{"formula": "Ag2Ge4Sb5As", "sg": "Cm", "xc": "r2SCAN+SOC", "theoretical bandgap energy [eV]": 0.00}
{"formula": "CGeSi4", "sg": "P3m1", "xc": "HSE06", "mean atomic volume [Å3/atom]": 17.2}
{"formula": "Hf3MoSe5Te3", "sg": "P3m1", "xc": "rVV10", "remark": "without LO-TO splitting", "top zone-centre optical mode [cm^-1]": 227}
{"formula": "Cd2HgZn3Te6", "sg": "P3m1", "xc": "HSE06", "theoretical bandgap energy [eV]": 1.22}
{"formula": "Li2InGaTe4", "sg": "I-4", "xc": "HSE06", "frequency of the lowest Γ-point optical mode (negative values denote imaginary frequencies) [cm^-1]": 49.11}
{"formula": "TiCu2", "sg": "P6/mmm", "xc": "SevenNet-l3i5 (machine-learned potential)", "frequency of the lowest Γ-point optical mode (negative values denote imaginary frequencies) [cm^-1]": -46.18}
{"formula": "Cs2LiRhCl6", "sg": "P-3m1", "xc": "LDA", "average high-frequency dielectric constant": 3.320, "directionally averaged long-wavelength refractive index": 1.822, "signed birefringence (nε − nω)": 0.020}
{"formula": "Sc2ZrIn", "sg": "P4/mmm", "case": "+1% biaxial strain in the (001) plane", "xc": "r2SCAN", "(001) out-of-plane strain [%]": -1.469}